DFT results

compound, space group, method, result
Ta3SnB2, P63/mmc, r²SCAN, B 2p orbital occupancy per atom 2.5; occupied B 2p band centre relative to E_F -3.44 eV
tetragonal Ni4CuAl5, "P4/mmm, No. 123", r²SCAN, Ni 3d orbital occupancy per atom 9.0; occupied Ni 3d band centre relative to E_F -2.43 eV; Cu 3d orbital occupancy per atom 9.7; occupied Cu 3d band centre relative to E_F -4.24 eV; Al 3p orbital occupancy per atom 2.4; occupied Al 3p band centre relative to E_F -4.61 eV
cubic Cs2TlCrBr6, "Fm-3m, No. 225", r2SCAN+U+rVV10, Cs 5p orbital occupancy per atom 6.0; centre of gravity of the occupied Cs 5p states with respect to the top of the valence band -7.11 eV; Tl 6s orbital occupancy per atom 1.9; centre of gravity of the occupied Tl 6s states with respect to the top of the valence band -3.43 eV; Tl 6p orbital occupancy per atom 1.0; Cr 3d orbital occupancy per atom 4.6
cubic RhAl7, "Fm-3m, No. 225", r²SCAN, Rh 4d orbital occupancy per atom 8.5; occupied Rh 4d band centre relative to E_F -2.96 eV; Al 3p orbital occupancy per atom 2.1; occupied Al 3p band centre relative to E_F -4.56 eV
tetragonal Ta2Ru3In, "P4/mmm, No. 123", r²SCAN, In 5p orbital occupancy per atom 2.2; occupied In 5p band centre relative to E_F -4.36 eV
Ca2PdPt3As4, P-4m2, r²SCAN, Pd 4d orbital occupancy per atom 9.3; occupied Pd 4d band centre relative to E_F -3.19 eV; Pt 5d orbital occupancy per atom 9.0; occupied Pt 5d band centre relative to E_F -3.84 eV; As 4s orbital occupancy per atom 1.7; occupied As 4s band centre relative to E_F -11.59 eV
TlMn(SeO4)2, C2/m, r²SCAN, Tl 6s orbital occupancy per atom 2.0; centre of gravity of the occupied Tl 6s states with respect to the top of the valence band -2.74 eV; Tl 6p orbital occupancy per atom 0.4; centre of gravity of the occupied Tl 6p states with respect to the top of the valence band -3.66 eV; Mn 3d orbital occupancy per atom 4.9; centre of gravity of the occupied Mn 3d states with respect to the top of the valence band -3.08 eV
Ca3AgGa3Ge2, P-62m, r²SCAN, Ag 4d orbital occupancy per atom 9.7; occupied Ag 4d band centre relative to E_F -5.40 eV; Ga 4s orbital occupancy per atom 1.3; occupied Ga 4s band centre relative to E_F -6.21 eV; Ga 4p orbital occupancy per atom 2.5; occupied Ga 4p band centre relative to E_F -2.97 eV
trigonal ScZrCSe, "P-3m1, No. 164", r²SCAN, Se 4p orbital occupancy per atom 4.7; occupied Se 4p band centre relative to E_F -4.27 eV
monoclinic Ca3RuO6, "P21/c, No. 14", r²SCAN, Ru 4d orbital occupancy per atom 5.4; occupied Ru 4d band centre relative to E_F -4.85 eV; O 2p orbital occupancy per atom 5.1; occupied O 2p band centre relative to E_F -2.51 eV
Bi2SbSe4, C2/m, r2SCAN+rVV10, Se 4p orbital occupancy per atom 4.5; occupied Se 4p band centre relative to E_F -3.49 eV
orthorhombic C8H4N4O2Pb, "C2221, No. 20", r2SCAN+rVV10, Pb 6s orbital occupancy per atom 1.9; centre of gravity of the occupied Pb 6s states with respect to the top of the valence band -5.00 eV; Pb 6p orbital occupancy per atom 1.0; centre of gravity of the occupied Pb 6p states with respect to the top of the valence band -2.97 eV; C 2p orbital occupancy per atom 2.7; centre of gravity of the occupied C 2p states with respect to the top of the valence band -4.64 eV
orthorhombic CaFeGaO4, "Cmcm, No. 63", r2SCAN+U, O 2p orbital occupancy per atom 5.1; centre of gravity of the occupied O 2p states with respect to the top of the valence band -2.02 eV
tetragonal Y2MnFeSi2, "P-4m2, No. 115", r²SCAN, Si 3p orbital occupancy per atom 3.3; occupied Si 3p band centre relative to E_F -2.81 eV
K2CuNbS4, Fddd, r2SCAN+rVV10, K 3p orbital occupancy per atom 6.0; centre of gravity of the occupied K 3p states with respect to the top of the valence band -13.91 eV; Cu 3d orbital occupancy per atom 9.6; centre of gravity of the occupied Cu 3d states with respect to the top of the valence band -2.34 eV; Nb 4d orbital occupancy per atom 4.0; S 3p orbital occupancy per atom 4.8
monoclinic BaNi(SO4)2, "C2/m, No. 12", r2SCAN+U, O 2p orbital occupancy per atom 5.0; centre of gravity of the occupied O 2p states with respect to the top of the valence band -3.11 eV
monoclinic LaBiS3, "P21/c, No. 14", r2SCAN+rVV10, La 5d orbital occupancy per atom 1.7; La 4f orbital occupancy per atom 0.2; centre of gravity of the occupied La 4f states with respect to the top of the valence band -1.57 eV; Bi 6s orbital occupancy per atom 1.9; centre of gravity of the occupied Bi 6s states with respect to the top of the valence band -10.07 eV; Bi 6p orbital occupancy per atom 2.2
tetragonal Ni15Zn4Al, "P4/mmm, No. 123", r²SCAN, Ni 3d orbital occupancy per atom 8.9; occupied Ni 3d band centre relative to E_F -1.90 eV; Zn 3d orbital occupancy per atom 10; occupied Zn 3d band centre relative to E_F -7.26 eV; Al 3p orbital occupancy per atom 2.5; occupied Al 3p band centre relative to E_F -4.31 eV
orthorhombic CaZn2(O2)(PO4)2, "Pbcn, No. 60", r²SCAN, Zn 3d orbital occupancy per atom 9.9; centre of gravity of the occupied Zn 3d states with respect to the top of the valence band -3.90 eV; P 3p orbital occupancy per atom 1.0; centre of gravity of the occupied P 3p states with respect to the top of the valence band -4.86 eV; O 2p orbital occupancy per atom 4.9; centre of gravity of the occupied O 2p states with respect to the top of the valence band -3.09 eV
Ba2Ir2GaSn3, Cm, r²SCAN, Ga 4p orbital occupancy per atom 2.3; occupied Ga 4p band centre relative to E_F -2.99 eV; Sn 5s orbital occupancy per atom 1.5; occupied Sn 5s band centre relative to E_F -7.38 eV; Sn 5p orbital occupancy per atom 2.9; occupied Sn 5p band centre relative to E_F -2.89 eV
orthorhombic BaAg2In10, "Fmmm, No. 69", r²SCAN, Ba 5p orbital occupancy per atom 6.0; occupied Ba 5p band centre relative to E_F -14.23 eV; Ag 4d orbital occupancy per atom 9.8; occupied Ag 4d band centre relative to E_F -5.33 eV; In 5s orbital occupancy per atom 1.3; occupied In 5s band centre relative to E_F -4.97 eV
KNaIn2Br8, I-4m2, r2SCAN+rVV10, K 3p orbital occupancy per atom 6.0; centre of gravity of the occupied K 3p states with respect to the top of the valence band -11.57 eV; In 5s orbital occupancy per atom 0.9; centre of gravity of the occupied In 5s states with respect to the top of the valence band -5.52 eV; In 5p orbital occupancy per atom 1.4; Br 4p orbital occupancy per atom 5.4
orthorhombic CrGeOS, "Amm2, No. 38", r2SCAN+rVV10, O 2p orbital occupancy per atom 4.9; occupied O 2p band centre relative to E_F -6.24 eV; S 3p orbital occupancy per atom 4.5; occupied S 3p band centre relative to E_F -4.32 eV
SrCa2S3, P-3m1, r²SCAN, S 3p orbital occupancy per atom 5.5; centre of gravity of the occupied S 3p states with respect to the top of the valence band -1.31 eV